Computed values

Mo3Si (space group Pm-3n), free-standing 0.43 nm thick (110) film, 5 atomic layers, both faces Si-terminated, 300 K, current along [001] / PBEsol + non-self-consistent spin-orbit coupling on rescaled r2SCAN geometries (remark: not checked against measurements) / ballistic Landauer conductance per width 3.14 G₀/nm / area-normalized ballistic conductance 0.567 ×10¹⁵ S/m² / Sharvin conductance per unit area relative to the bulk value 0.704 / σ/σ_bulk in the constant relaxation time approximation with τ = τ_bulk 0.592
the gas-phase reaction SiH2F2 → SiHF + HF / rev-vdW-DF2//PBE0-D3(BJ) (remark: the same calculation in ωB97M-V missed its lab check on main-group barriers) / single-step activation enthalpy at 298 K 331.4 kJ mol⁻¹